DFT results

4H-CdBr$_{2}$(0001) [4H polytype] on top of zinc-blende BeTe(111)B
functional: r2SCAN+rVV10
interface separation energy: 0.319 J/m2
shortest film–substrate distance: 2.31 angstrom
potential step due to the interface dipole: -1.39 eV

Mo(110)–ε-TaN-type TaN(10$\bar{1}$1) interface
functional: r2SCAN+rVV10
work of interfacial separation per unit area: 4.10 J/m2
work of adhesion (capped at twice the metal surface energy): 4.10 J/m2
wetting angle: 77.6 degrees
vertical distance across the interface: 1.49 angstrom

α-Th(100) on top of cubic C(100)
functional: r2SCAN+rVV10
remark: this method failed a lab check: work of separation
interface separation energy: 4.66 J/m2

bcc Mo(110) on top of trigonal CaSb$_{2}$O$_{6}$(11$\bar{2}$0)
functional: r2SCAN+rVV10
remark: this method failed a lab check: work of separation
interface separation energy: 3.86 J/m2

Ru(0001) on Ca-ended CaSnO3(010) (orthorhombic perovskite structure)
functional: r2SCAN+rVV10
remark: this method failed a lab check: a work of adhesion's change between two substrates
work of interfacial separation per unit area: 1.21 J/m2
work of adhesion (capped at twice the metal surface energy): 1.21 J/m2
wetting angle: 129 degrees

bcc Cs(111) on top of CaCu5-type ThIr$_{5}$(0001)
functional: r2SCAN+rVV10
interface separation energy: 1.82 J/m2
shortest film–substrate distance: 3.45 angstrom
work function difference (Cs minus ThIr$_{5}$): -3.50 eV

Ir(001)–YPO$_{4}$(100) interface
functional: r2SCAN+rVV10
remark: this method failed a lab check: a work of adhesion's change between two substrates
work of interfacial separation per unit area: 1.04 J/m2
work of adhesion (capped at twice the metal surface energy): 1.04 J/m2
wetting angle: 135 degrees

orthorhombic ZrPtGe(001) on top of cubic NaCl(100), coincidence cell 2
functional: r2SCAN+rVV10
remark: this method failed a lab check: work of separation
interface separation energy: 0.596 J/m2